{"compound": "low-density amorphous InGaZnO₄ (mass density 5.53 g/cm³) containing an O_i defect", "system": "site with a peroxide configuration at q = 0, O–Ga = 1.87 Å and O–Zn = 1.95 Å on one O, O–Zn = 1.96 and 2.19 Å on the other", "method": "HSE06 (relaxed in HSE06)", "remark": "a learned potential made the glass; not checked against measurements, and a related check on crystals missed; one site in one model; the glass itself moved as HSE06 relaxed it", "(-1/-2) thermodynamic transition level below the conduction band edge [eV]": 0.93, "(-1/-2) thermodynamic transition level above the valence band edge [eV]": 1.85}
{"compound": "O interstitial in amorphous In-Ga-Zn-O (In:Ga:Zn = 3:1:2)", "system": "at a site where it rests at charge 0 as a peroxide ion, with O bonded to Ga at 1.95 Å, Zn at 2.38 Å, and O bonded to Zn at 1.98 Å, In at 2.40 Å, In at 2.50 Å", "method": "DD-PBE0", "remark": "a learned potential made the glass; not checked against measurements, and a related check on crystals missed; one site in one model; includes a lasting rearrangement of the glass", "(0/-2) thermodynamic transition level below the conduction band edge [eV]": 0.98, "(0/-2) thermodynamic transition level above the valence band edge [eV]": 2.12}
{"compound": "H_i in a-In-Ga-O (In:Ga = 1:1)", "system": "structure 4, 180 atoms per cell", "method": "HSE06", "remark": "a learned potential made the glass; not checked against measurements; the RPA puts such levels lower in energy", "E_CBM − ε(+1/-1) for the lowest-energy site at each q (hydride only at q = -1) [eV]": -0.87, "E_CBM − ε(+1/-1), each charge state in its own ground-state site [eV]": -0.28}
{"compound": "a-InGaZnO (In:Ga:Zn = 5:1:6) with one O atom replaced by N", "system": "O site, original bond lengths 1.84 Å (Ga), 2.06 Å (In), 2.16 Å (In)", "method": "HSE06", "remark": "a learned potential made the glass; not checked against measurements, and a related check on crystals missed; a single hole may be bound too weakly; one site in one model", "(+1/0) thermodynamic transition level below the conduction band edge [eV]": 1.11, "(0/-1) thermodynamic transition level below the conduction band edge [eV]": 0.69, "(+1/0) thermodynamic transition level above the valence band edge [eV]": 1.11, "(0/-1) thermodynamic transition level above the valence band edge [eV]": 1.53}